Calculated properties

hybrid DFT (HSE06) gives RhPdAs (space group P4/nmm) a DOS near EF (about ±0.2 eV) of 0.127 states/eV per atom. AM05 gives cubic La6C2BiSb (space group Fm-3m) a DOS near EF (about ±0.2 eV) of 0.744 states/eV per atom. AM05 predicts that orthorhombic Pt5ZnAl2 (space group Cmmm) (lattice fixed to that of Ni5ZnAl2) has a DOS near EF (about ±0.2 eV) of 0.121 states/eV per atom. optPBE-vdW predicts that tetragonal Nb6Ga2C (space group I4/mmm) has a DOS near EF (about ±0.2 eV) of 0.695 states/eV per atom. vdW-DF-cx predicts that trigonal Co2Ga3 (space group P-3m1) (under uniaxial strain of +2% in the [0001] direction) has a DOS near EF (about ±0.2 eV) of 0.838 states/eV per atom. DFT (r2SCAN) gives tetragonal Pt5CuAl4 (space group P4/mmm) a DOS near EF (about ±0.2 eV) of 0.235 states/eV per atom. DFT (r2SCAN) gives tetragonal Mn3NbFe2 (space group P4/mmm) a DOS near EF (about ±0.2 eV) of 1.052 states/eV per atom, a spin polarization P close to the Fermi level of -64.26 %, a second-order elastic constant C11 of 100.3 GPa, a second-order elastic constant C12 of 114.8 GPa, a second-order elastic constant C13 of 99.93 GPa and a second-order elastic constant C33 of 175.9 GPa. hybrid DFT (HSE06) predicts that Tl2AgSb (space group Amm2) (at 0.5 GPa) has a DOS near EF (about ±0.2 eV) of 0.245 states/eV per atom and a Fermi velocity averaged over the Fermi surface of 9.057 10⁵ m/s. DFT (r2SCAN) predicts that B2 NiTi (space group Pm-3m) has a DOS near EF (about ±0.2 eV) of 1.266 states/eV per atom and a Fermi velocity averaged over the Fermi surface of 3.588 10⁵ m/s. N12-SX gives hexagonal Pd2Se (space group P63/mmc) (lattice fixed to that of Pd2Te) a DOS near EF (about ±0.2 eV) of 0.515 states/eV per atom. DFT-LDA gives monoclinic CuO (space group C2/m) a DOS near EF (about ±0.2 eV) of 0.494 states/eV per atom and a Fermi velocity averaged over the Fermi surface of 2.653 10⁵ m/s. DFT (r2SCAN) gives trigonal Zr6CO2 (space group P-31m) (lattice fixed to that of Ti6CO2) a DOS near EF (about ±0.2 eV) of 0.764 states/eV per atom.